We ran WC on the (110) surface of chalcopyrite GaAlAs2 (I-42d) (10.0 Å film) (remark: doubtful: it includes the strain energy of another functional's geometry) and found that its γ_surf is 0.76 J m⁻². We ran PBEsol on the (100) face of Ag3LiCl4 (I-42m) (thickness t = 5.8 Å) and found that its γ_surf is 0.29 J m⁻². We ran LDA on the (10-10) face of MoTiN2 (P-3m1) (thickness t = 4.9 Å) (remark: doubtful: it includes the strain energy of another functional's geometry) and found that its γ_surf is 2.29 J m⁻². We ran r²SCAN on the (110) face of AuBa2P (Fm-3m) (thickness t = 8.3 Å) and found that its γ_surf is 0.56 J m⁻². When the (110) face of TiS (I41md) (thickness t = 11.3 Å) is calculated with PBEsol, the γ_surf is 1.74 J m⁻². When the (10-10) face of GaAg2Ca (R-3m) (thickness t = 5.2 Å) is calculated with r2SCAN+D3(BJ), the γ_surf is 0.90 J m⁻². We ran PBEsol on the (100) face of PdRb2N2O4Cl2 (Cmce) (thickness t = 7.6 Å) and found that its γ_surf is 0.12 J m⁻². We ran mBEEF on the (010) face of Sc3As2S (Immm) (thickness t = 10.7 Å) (remark: doubtful: it includes the strain energy of another functional's geometry) and found that its γ_surf is 0.58 J m⁻². We ran LDA on the (311) surface of Li2O (Fm-3m) (18.0 Å film) (remark: doubtful: it includes the strain energy of another functional's geometry) and found that its γ_surf is 1.72 J m⁻². When the (110) face of AlInS2 (C2/m) (thickness t = 5.1 Å) is calculated with r²SCAN (remark: doubtful: it includes the strain energy of another functional's geometry), the γ_surf is 0.22 J m⁻². We ran r²SCAN on the (010) face of Ba6O5F (C2/m) (thickness t = 5.8 Å) and found that its γ_surf is 1.14 J m⁻². When the (11-20) face of Al2CrV3C2 (P3m1) (thickness t = 7.2 Å) is calculated with SevenNet-l3i5 (machine-learned potential), the γ_surf is 2.78 J m⁻². When the (001) surface of MgLa2 (Cmcm) (8.6 Å film) is calculated with HSE06 (remark: doubtful: it includes the strain energy of another functional's geometry), the γ_surf is 0.82 J m⁻². When the (100) face of Ag3W5 (Immm) (thickness t = 8.3 Å) is calculated with HSE06 (remark: doubtful: it includes the strain energy of another functional's geometry), the γ_surf is 2.59 J m⁻². When the (101) face of Al4Cr2Zr (I4/mmm) (thickness t = 7.9 Å) is calculated with LDA (remark: doubtful: it includes the strain energy of another functional's geometry), the γ_surf is 1.89 J m⁻². We ran r2SCAN+D3(BJ) on the (100) face of SnCa2S4 (Pbam) (thickness t = 7.0 Å) and found that its γ_surf is 1.10 J m⁻². We ran r²SCAN on the (11-20) face of NiCo3Rh2 (P3m1) (thickness t = 5.1 Å) (remark: doubtful: it includes the strain energy of another functional's geometry) and found that its γ_surf is 2.35 J m⁻². We ran HSE06 on the (100) face of SnZn2GeAs4 (I-4) (thickness t = 5.7 Å) and found that its γ_surf is 0.75 J m⁻². We ran LDA on the (100) face of Hg4CdSe3Te2 (Imm2) (thickness t = 4.5 Å) (remark: doubtful: it includes the strain energy of another functional's geometry) and found that its γ_surf is 0.33 J m⁻². We ran PET-OMAD-S+D3(BJ) (machine-learned potential) on the (10-10) surface of Sc3ZnN (R-3c) (5.3 Å film) and found that its γ_surf is 2.18 J m⁻². We ran r²SCAN on the (101) face of Al3ZnRu2 (P4/mmm) (thickness t = 5.8 Å) and found that its γ_surf is 2.49 J m⁻². When the (100) face of Pd4Nb (I4/m) (thickness t = 9.4 Å) is calculated with WC (remark: doubtful: it includes the strain energy of another functional's geometry), the γ_surf is 2.37 J m⁻². When the (110) face of AuK5I4 (I4/mmm) (thickness t = 13.9 Å) is calculated with HSEsol (remark: doubtful: it includes the strain energy of another functional's geometry), the γ_surf is 0.10 J m⁻². We ran BEEF-vdW on the (010) face of HgNa2F4 (C2/m) (thickness t = 8.5 Å) (remark: doubtful: it includes the strain energy of another functional's geometry) and found that its γ_surf is 0.46 J m⁻². We ran MACE-MPA-0 (machine-learned potential) on the (001) face of In2IrO6 (P42/mnm) (thickness t = 14.7 Å) and found that its γ_surf is 1.22 J m⁻². We ran PBEsol on the (100) face of AlGa2P3 (C2) (thickness t = 11.6 Å) and found that its γ_surf is 0.96 J m⁻². We ran HISS on the (110) surface of KO (Cmce) (9.6 Å film) (remark: doubtful: it includes the strain energy of another functional's geometry) and found that its γ_surf is 0.37 J m⁻². We ran PET-OMat-S (machine-learned potential) on the (110) face of Co8Ti (I4/mmm) (thickness t = 10.5 Å) and found that its γ_surf is 2.63 J m⁻². We ran WC on the (010) face of SnAgNi2 (Ama2) (thickness t = 9.6 Å) (remark: doubtful: it includes the strain energy of another functional's geometry) and found that its γ_surf is 1.28 J m⁻². When the (010) face of BiIn2IrO8 (Cmmm) (thickness t = 10.4 Å) is calculated with PBEsol (remark: not the ground state), the γ_surf is 0.53 J m⁻². We ran vdW-DF3-opt1 on the (110) surface of NaBa2O6I (Fm-3m) (11.7 Å film) (remark: doubtful: it includes the strain energy of another functional's geometry) and found that its γ_surf is 0.95 J m⁻². When the (110) face of InRu4Sc5 (P4/mmm) (thickness t = 4.5 Å) is calculated with PET-MAD-S 1.6 (machine-learned potential), the γ_surf is 1.81 J m⁻².